Simulation summary

## WNb₂ (I4/mmm), (001) surface plane, d_slab = 4.9 Å
HSE06 results
theoretical bandgap energy: 0.00 eV

## CuAu₃ (Pm-3m), Mn substituting for Cu (Mn_Cu), Mn doping level: 12.5%
LDA results
DOS near EF (about ±0.4 eV): 0.344 states/eV per atom
near-EF spin polarization: -10.75 %
net μ_spin per cell: 4.601 Bohr magnetons
largest single-site spin moment (m_max): 4.066 Bohr magnetons

## CaHg2 (P6/mmm)
r²SCAN results
DOS near EF (about ±0.2 eV): 0.440 states/eV per atom
average vF: 6.389 10⁵ m/s

## BiGaPt₅ (P4/mmm), As substituting for Bi (As_Bi), substituted fraction x = 1/4
PBEsol results
DOS near EF (about ±0.4 eV): 0.372 states/eV per atom

## TaHfScO₆ (P4₂nm), neutral Ta vacancy (V_Ta), 36-atom host supercell, chemical potentials taken from the elemental phases
PBEsol results
E_form: 18.27 eV

## Sc₃C₂ (P-3m1), N substituting for C (N_C), substituted fraction x = 1/14
PET-OMat-S (machine-learned potential) results
substitutional energy: -3.03 eV

## KGeH₃ (Pmn2₁)
LDA results
theoretical largest energy gap near the Fermi level: 2.356 eV
theoretical electronic gap between occupied and empty levels: 2.356 eV

## CuC₄N₂H₄Cl₂, neutral Cl vacancy (V_Cl) in a sheet, 26-atom simulation cell
TASK results
net μ_spin per cell: 1 Bohr magnetons
largest single-site spin moment (m_max): 0.353 Bohr magnetons

## PdCo₂Fe₃ (P4/mmm)
MACE-MPA-0 (machine-learned potential) results
C44: 112.3 GPa
Poisson's ratio (Voigt–Reuss–Hill average): 0.331

## Li12As2BiP (Imm2)
SevenNet-0 (machine-learned potential) results
volume per atom: 17.2 Å³/atom

## SnHf₂GeO₈ (Cmm2), Ga substituting for Sn (Ga_Sn), substituted fraction x = 1/4
HSE06 results
remark: doubtful: it includes the strain energy of another functional's geometry
substitutional energy: 2.26 eV

## In₃Cu₂RhMg₃, slab cut parallel to the (10-10) plane, approximately 13 Å thick, indexed in the ordered unit cell, with Cd on the outermost In sites
r²SCAN results
DOS near EF (about ±0.2 eV): 0.412 states/eV per atom

## Cu₂Y₂Te (P-6m2), Mn substituting for Cu (Mn_Cu) (site 2 of 2), Mn doping level: 25%
LDA results
DOS near EF (about ±0.4 eV): 0.702 states/eV per atom
near-EF spin polarization: -12.15 %
largest single-site spin moment (m_max): 2.429 Bohr magnetons

## CoPdSn2 (P-3m1), (10-10) surface, 13.6 Å film
BLYP results
remark: doubtful: it includes the strain energy of another functional's geometry
γ_surf: 0.64 J m-2

## PtIr₃ (P4/mmm)
r²SCAN results
DOS near EF (about ±0.4 eV): 1.014 states/eV per atom

## CdBeSe₂ (Pmn2₁), (100) surface plane, d_slab = 5.8 Å
HISS results
theoretical Eg^dir: 3.442 eV